With PBEsol, we obtain for YMgAl [R-3m, rhombohedral] a formation energy of -0.30 eV/atom.